Within HSEsol, Zr4I5Br3 (Cm) is found to have a formation energy of -1.24 eV per atom.
potassium gold selenide (KAuSe) (Cmcm) was studied in DFT-r2SCAN, where its theoretical band gap equals 2.23 eV.
Co2(CN2)3 (R-3c) was studied in DFT-r2SCAN, where its net magnetic moment equals 0.00 μB per atom.
Within DFT-PBE, lanthanum manganese germanide (LaMnGe3) (Pm-3m) is found to have a net magnetic moment of 0.46 μB per atom.
Within r2SCAN+rVV10, Ag2NaSeI (Fmm2) is found to have a formation energy of -0.57 eV per atom.
intermetallic Lu2ScBi3 (P6_3/mcm) was studied in DFT-r2SCAN, where its density equals 9.58 g/cm³, its energy above competing phases equals 12 meV/atom, its cohesive energy equals 4.13 eV/atom and its states at Fermi level equals 0.16 per eV per atom.
strontium bismuth telluride (SrBi4Te4) (P-3m1) was studied in r2SCAN+rVV10, where its net magnetic moment equals 0.00 μB per atom.
Within DFT-PBE, CsTl4FeO4 (I-4) is found to have a density of 6.01 g/cm³, an energy above competing phases of 82 meV/atom and a cohesive energy of 3.46 eV/atom.
Within DFT-r2SCAN, rubidium sodium aluminum phosphide (Rb2NaAlP2) (Ibam) is found to have a net magnetic moment of 0.00 μB per atom.
Within DFT-r2SCAN, FeSi2 (iron disilicide) (P4/mmm) is found to have a density of 5.06 g/cm³, an energy above competing phases of 71 meV/atom, a cohesive energy of 4.88 eV/atom and a states at Fermi level of 0.30 per eV per atom. Experiment gives it a density of 4.74 g/cm³ (tetragonal, 298 K).
Within r2SCAN+rVV10, MnCu3Ge2 (P4mm) is found to have a net magnetic moment of 0.59 μB per atom.
Within PBEsol+DMFT at 600 K with a fixed double counting, paramagnetic, manganese beryllium boride (Mn2BeB2) (Immm) (double counting: fixed, kelvin: 600) is found to have a paramagnet's gap by DMFT of 0.0 eV, a mass enhancement by DMFT of 2.6, an electronic heat capacity coefficient γ by DMFT, per formula unit of 38.1 mJ/(mol K²), a paramagnet's largest lasting local moment along one axis by DMFT of 1.0 μB and a largest instantaneous local moment along one axis by DMFT of 2.13 μB.
Within DFT-PBEsol, SmSbTe (P4/nmm) (remark: 4f moments left out) is found to have a net magnetic moment of 0.00 μB per atom.
Within DFT-PBE, intermetallic Fe2NiGa (Imma) is found to have a density of 8.36 g/cm³, an energy above competing phases of 17 meV/atom, a cohesive energy of 4.49 eV/atom and a states at Fermi level of 0.54 per eV per atom.
Zr3RbI4Br2 (P-1) was studied in r2SCAN+D3, where its net magnetic moment equals 0.00 μB per atom.
Within DFT-r2SCAN, CaPtC2N2 (C2/m) is found to have a formation energy of -0.45 eV per atom.
tantalum boride (Ta3B8) (P6/mmm) was studied in DFT-PBE, where its net magnetic moment equals 0.00 μB per atom.
double perovskite MoTiSr2O6 (Fm-3m) was studied in DFT-HSE06, where its net magnetic moment equals 0.00 μB per atom.
paraelectric barium aluminum oxide was studied in DFT-HSE06, where its formation energy equals -3.17 eV per atom. In experiments on BaAl2O4 (P63), the formation enthalpy is -2326 kJ/mol.
Within r2SCAN+rVV10, Hg2OBr (C2/c) is found to have a formation energy of -0.47 eV per atom.
cesium strontium tin selenide (Cs4SrSn3Se9) (R3) was studied in DFT-PBE, where its density equals 4.38 g/cm³, its energy above competing phases equals 0 meV/atom and its cohesive energy equals 3.19 eV/atom.
Within r2SCAN+rVV10, sodium chromium titanium oxide (NaCrTi2O6) (C2/m) is found to have a volume of 12.4 Å³ per atom.
Within DFT-PBE, La3Pt4Zn4 (Immm) is found to have a volume of 20.8 Å³ per atom.
intermetallic Mn2Ni4GaSn (P4/mmm) was studied in DFT-r2SCAN, where its theoretical band gap equals 0.00 eV.